DFT results

Compound  Case  Method  Remark  Core-level C 1s binding-energy shift (relative to C bonded to 3 H and B in gaseous BMe3, after adding the adsorbate-free surface's work function) [eV]
clean RuAl(110)  C atom (bonded to 3 H and B) of intact adsorbed BMe3, adsorption density 1.00 nm⁻²  RPBE ΔSCF on r2SCAN+rVV10 geometries  not checked against measurements  -1.90